Simulation summary

Formula & Space group & Case & Method & Result \\
\hline
SrGaSi & Pmmm & - & r2SCAN & volume 23.9 Å³/atom \\
Ba3HfZr2O9 & P-3m1 & +1.12% shear strain between [0001] and [11-20] & r2SCAN & lowest optical phonon at the zone centre (negative if imaginary) 88.01 cm⁻¹ \\